First-principles data

1. α-GaN, complex of a boron-on-gallium substitution and a nitrogen interstitial (B_Ga–Nᵢ), charge +3, Cs symmetry, local vibrational mode: the 12th highest of 13, in a phonon gap: r²SCAN kinetic energy distribution (KED) fraction for the N atom in the defect 0.14, fractional contribution to the mode kinetic energy from the greater contributor of 2 nitrogen atoms 1.32 Å from the defect's nitrogen 0.13, fractional contribution to the mode kinetic energy from the lesser contributor of 2 nitrogen atoms 1.32 Å from the defect's nitrogen 0.12, modal KE fraction (N neighbour, 1.45 Å from defect B) 0.10, modal KE fraction (N neighbour, 1.46 Å from defect B) 0.09, kinetic energy distribution (KED) fraction for the B atom in the defect 0.07